{"compound": "antimony(III) azide", "space_group": "P-1, No. 2", "system": "(01-1) face", "method": "r²SCAN+rVV10", "surface energy per unit area [J/m²]": 0.2}
{"compound": "SmZn₂Ga₂", "space_group": "I4/mmm, No. 139", "method": "r2SCAN", "volume [Å³ per atom]": 18}